Formula	Symmetry	System	Theory	Result
Ca2Ti3O8	C2/m	start: r²SCAN	G₀W₀@r2SCAN	min. E$_g$^dir (G0W0, r2SCAN start) 5.07 eV; offset of the smallest direct gap above the band gap in G0W0 starting from r2SCAN 0.18 eV
Ti$_2$SiAs$_3$	P$\bar{4}$m2, No. 115	-	r2SCAN	shear modulus G 73 GPa; E 184 GPa
NiAs-type scandium monotelluride	P6$_3$/mmc, No. 194	-	r2SCAN+rVV10	elongation of the crystal's equilibrium form 1.15; ECS flatness 1; Wulff area fraction of the main facet family 45 %; weighted surface energy γ̄ (Wulff shape) 0.85 J/m²; energy of formation for a particle 5 nanometres in size -1.181 eV per atom; Wulff shape sphericity Ψ 0.93
LaBiO$_3$	R3c, No. 161	-	G₀W₀@r2SCAN (with r2SCAN's spin-orbit coupling added)	calculated lowest direct energy gap at the G0W0 level including spin–orbit interaction 4.43 eV; calculated difference between the direct and fundamental band gaps (G0W0+SOC) 0.11 eV